First-principles data

- Ni2Pt (I41/amd): DFT-r2SCAN unscreened plasma frequency 5.59 eV, square root of the mean-square Fermi velocity 3.47 ×10⁵ m/s, interconnect figure of merit ρλ 7.30 ×10⁻¹⁶ Ω m², minimum plasma frequency 5.33 eV, ω_p,max 5.72 eV, resistivity–mean free path product along the best axis 6.87 ×10⁻¹⁶ Ω m²
- La4Pt3Au5 (Pm): DFT-r2SCAN La 5d contribution to N(E_F) in states per eV per La atom 0.65, La 4f contribution to N(E_F) in states per eV per La atom 0.078, Pt 5d contribution to N(E_F) in states per eV per Pt atom 0.11, Au 5d contribution to N(E_F) in states per eV per Au atom 0.045